LAK on r2SCAN geometries gives a Ga atom (neighbours O at 1.86, 1.86 and 1.89 Å; nearest metal Zn at 3.18 Å; 1.78 Å from the defect) with the most spin in its sphere at an O vacancy (charge +1; the missing O was bonded to 2 In and 1 Ga; nearest metals Ga at 1.8 Å, In at 2.4 Å, In at 3.0 Å, Zn at 3.1 Å and In at 3.4 Å) in a-InGaZnO4 at a low density of 5.53 g/cm³ (remark: not checked against measurements; a learned potential made the glass; it may ionize in a larger cell; the isotropic part lacks core polarization; this form is never the stable one in HSE06) an isotropic hyperfine parameter for ⁶⁹Ga of 2435 MHz, a smallest-magnitude principal value of the ⁶⁹Ga hyperfine tensor of 2369 MHz, a ⁶⁹Ga hyperfine tensor eigenvalue of second-largest magnitude of 2371 MHz and a largest-magnitude ⁶⁹Ga A-tensor principal component of 2566 MHz. DFT (r2SCAN) gives a Ga atom (neighbours O at 1.87, 1.89, 1.89 and 1.96 Å; H at 1.74 Å; nearest metal Ga at 2.87 Å; 1.74 Å from the defect) at an O vacancy holding one H (charge 0; as H on metal; the missing O was bonded to 3 Ga; nearest metals Ga at 1.6 Å, Ga at 1.8 Å, Ga at 2.3 Å, Ga at 3.4 Å and Ga at 3.5 Å) in a-GaZnO (Ga:Zn = 5:1) (remark: not checked against measurements; a learned potential made the glass; this method's Ga and In couplings were 30 to 70% too small in two measured radicals; the isotropic part lacks core polarization; this form is never the stable one in HSE06) an isotropic hyperfine parameter for ⁶⁹Ga of 207 MHz, a smallest-magnitude principal value of the ⁶⁹Ga hyperfine tensor of 196 MHz, a ⁶⁹Ga hyperfine tensor eigenvalue of second-largest magnitude of 197 MHz and a largest-magnitude ⁶⁹Ga A-tensor principal component of 228 MHz. LAK on r2SCAN geometries gives a Ga atom (neighbours O at 1.84, 1.85 and 1.90 Å; H at 1.63 Å; nearest metal Ga at 3.12 Å; 1.63 Å from the defect) at an O vacancy holding one H (charge 0; as H on metal; the missing O was bonded to 3 Ga; nearest metals Ga at 1.6 Å, Ga at 1.9 Å, Ga at 2.1 Å, Ga at 3.6 Å and Ga at 3.6 Å) in amorphous Ga-Zn oxide (Ga:Zn = 2:1) (remark: not checked against measurements; a learned potential made the glass; the isotropic part lacks core polarization; this form is never the stable one in HSE06) an isotropic hyperfine parameter for ⁶⁹Ga of 574 MHz, a smallest-magnitude principal value of the ⁶⁹Ga hyperfine tensor of 547 MHz, a ⁶⁹Ga hyperfine tensor eigenvalue of second-largest magnitude of 549 MHz and a largest-magnitude ⁶⁹Ga A-tensor principal component of 628 MHz. DFT (r2SCAN) gives a Ga atom (neighbours O at 1.90, 1.91, 1.99, 2.00 and 2.07 Å; nearest metal Ga at 3.05 Å; 4.89 Å from the defect) at an O vacancy (charge +1; the missing O was bonded to 3 Ga; nearest metals Ga at 1.2 Å, Ga at 1.8 Å, Ga at 3.3 Å, Ga at 3.6 Å and Ga at 3.6 Å) in a-InGaO (In:Ga = 1:5) (remark: not checked against measurements; a learned potential made the glass; this method's Ga and In couplings were 30 to 70% too small in two measured radicals; the isotropic part lacks core polarization; this form is never the stable one in HSE06) an isotropic hyperfine parameter for ⁶⁹Ga of 100 MHz, a smallest-magnitude principal value of the ⁶⁹Ga hyperfine tensor of 98.0 MHz, a ⁶⁹Ga hyperfine tensor eigenvalue of second-largest magnitude of 98.0 MHz and a largest-magnitude ⁶⁹Ga A-tensor principal component of 104 MHz. LAK on r2SCAN geometries gives a Ga atom (neighbours O at 1.85, 1.88, 1.92, 1.92 and 2.09 Å; nearest metal Ga at 2.88 Å; 4.54 Å from the defect) at an O vacancy (charge +1; the missing O was bonded to 2 Ga; nearest metals Ga at 1.7 Å, Ga at 1.9 Å, Ga at 3.0 Å, Ga at 3.5 Å and Ga at 3.6 Å) in non-crystalline Ga2O3 (remark: not checked against measurements; a learned potential made the glass; the isotropic part lacks core polarization; this form is never the stable one in HSE06) an isotropic hyperfine parameter for ⁶⁹Ga of 18.8 MHz, a smallest-magnitude principal value of the ⁶⁹Ga hyperfine tensor of 17.5 MHz, a ⁶⁹Ga hyperfine tensor eigenvalue of second-largest magnitude of 17.7 MHz and a largest-magnitude ⁶⁹Ga A-tensor principal component of 21.3 MHz. HSE06 on r2SCAN geometries gives a Ga atom (neighbours O at 1.83, 1.87 and 1.87 Å; nearest metal Ga at 2.88 Å; 1.87 Å from the defect) with the most spin in its sphere at an O vacancy holding one H (charge 0; as H on metal; the missing O was bonded to 1 In and 2 Ga; nearest metals Ga at 1.6 Å, Ga at 1.9 Å, In at 2.5 Å, Zn at 3.3 Å and In at 3.5 Å) in amorphous In-Ga-Zn oxide (In:Ga:Zn = 1:3:2) (remark: not checked against measurements; a learned potential made the glass; it may ionize in a larger cell; this method's Ga and In couplings were 30 to 70% too small in two measured radicals; the isotropic part lacks core polarization; this form is never the stable one in HSE06) an isotropic hyperfine parameter for ⁶⁹Ga of 2528 MHz, a smallest-magnitude principal value of the ⁶⁹Ga hyperfine tensor of 2457 MHz, a ⁶⁹Ga hyperfine tensor eigenvalue of second-largest magnitude of 2458 MHz and a largest-magnitude ⁶⁹Ga A-tensor principal component of 2670 MHz. DFT (r2SCAN) gives a Ga atom (neighbours O at 1.82, 1.84, 1.84 and 1.88 Å; nearest metal Zn at 3.01 Å; 4.8 Å from the defect) at an O vacancy (charge +1; the missing O was bonded to 2 Ga and 1 Zn; nearest metals Ga at 1.8 Å, Zn at 2.2 Å, Ga at 2.9 Å, Zn at 2.9 Å and Ga at 3.2 Å) in amorphous Ga-Zn oxide (Ga:Zn = 1:1) (remark: not checked against measurements; a learned potential made the glass; this method's Ga and In couplings were 30 to 70% too small in two measured radicals; the isotropic part lacks core polarization; this form is never the stable one in HSE06) an isotropic hyperfine parameter for ⁶⁹Ga of 49.4 MHz, a smallest-magnitude principal value of the ⁶⁹Ga hyperfine tensor of 46.4 MHz, a ⁶⁹Ga hyperfine tensor eigenvalue of second-largest magnitude of 47.1 MHz and a largest-magnitude ⁶⁹Ga A-tensor principal component of 54.7 MHz. HSE06 on r2SCAN geometries gives a Ga atom (neighbours O at 1.85, 1.91 and 1.92 Å; nearest metal Ga at 3.11 Å; 1.71 Å from the defect) with the most spin in its sphere at an O vacancy (charge +1; the missing O was bonded to 1 In, 2 Ga and 1 Zn; nearest metals Ga at 1.7 Å, Zn at 2.2 Å, In at 2.6 Å, Ga at 2.8 Å and Ga at 3.1 Å) in amorphous In-Ga-Zn-O (In:Ga:Zn = 1:3:6) (remark: not checked against measurements; a learned potential made the glass; this method's Ga and In couplings were 30 to 70% too small in two measured radicals; the isotropic part lacks core polarization; this form is never the stable one in HSE06) an isotropic hyperfine parameter for ⁶⁹Ga of 2352 MHz, a smallest-magnitude principal value of the ⁶⁹Ga hyperfine tensor of 2288 MHz, a ⁶⁹Ga hyperfine tensor eigenvalue of second-largest magnitude of 2290 MHz and a largest-magnitude ⁶⁹Ga A-tensor principal component of 2477 MHz.